learned potential, on a structure that it relaxed and DFT didn't run on eta-N3Ta2(013) surface, slab: large finished: MLIP adsorption energy of O (MLIP-relaxed structure, no DFT relaxation) = -0.053 eV
r2SCAN+U run on Cu8Ir8O48Sr15V in P1, triclinic finished: formation energy = -1.87 eV per atom
r²SCAN run on Bi5Ir2O12 in C2/m, monoclinic, v_O[0] defect, O-rich finished: ΔE_f = 1.47 eV
r²SCAN run on Cu2MgS8Sn3 in R-3m, rhombohedral, NM calculation finished: formation energy = -0.66 eV per atom